DFT results

| Compound | System | Method | Remark | C_Q(⁶⁷Zn) [MHz] | EFG asymmetry parameter η |
|---|---|---|---|---|---|
| amorphous InGaZnO4 | Zn atom (bonded to 4 O and 1 H; to 5 O without the defect; 1.68 Å from the defect) at interstitial H (charge -1; as H on metal; nearest metals Zn at 1.6 Å, Zn at 1.7 Å, In at 3.2 Å, In at 3.2 Å and Ga at 3.3 Å) | r2SCAN | such values missed their lab check; a learned potential made the glass; usually not the lowest form at this charge | 17.4 | 0.64 |